DFT results

Crystal	Symmetry	System	Theory	Surface energy per unit area [J/m²]
Cu3Li	#194	(10-11)-oriented surface	r2SCAN	1.32
4Hb-TaSe2	P63/mmc	(0001) surface	r²SCAN+rVV10	0.21